Calculated properties

YIn2N3 (Immm), +1.6% biaxial strain in the (001) plane by DFT-PBE → lattice parameter a 3.430 angstrom, cell parameter along the b axis 4.925 angstrom, cell length c 9.852 angstrom, D_calc 7.194 g/cm3, average nearest-neighbor distance ⟨d_NN⟩ 2.357 angstrom, minimum first-shell distance around N 2.340 angstrom
hexagonal MoReTe₄ (P6̄m2), at a pressure of 1 GPa by rVV10 → lattice parameter a 3.638 angstrom, cell length c 13.68 angstrom, D_calc 8.390 g/cm3, average nearest-neighbor distance ⟨d_NN⟩ 2.747 angstrom, minimum first-shell distance around Mo 2.770 angstrom, longest Mo bond length in the first coordination shell 2.770 angstrom
Ti3Ta5C4 (P3m1) by DFT-PBEsol → lattice parameter a 3.044 angstrom, cell length c 19.60 angstrom, D_calc 11.58 g/cm3, average nearest-neighbor distance ⟨d_NN⟩ 2.279 angstrom, minimum first-shell distance around Ta 2.138 angstrom, longest Ta bond length in the first coordination shell 3.044 angstrom
NbWTe4 (P-6m2) by rev-vdW-DF2 → lattice parameter a 3.601 angstrom, cell length c 13.89 angstrom, D_calc 8.381 g/cm3, average nearest-neighbor distance ⟨d_NN⟩ 2.770 angstrom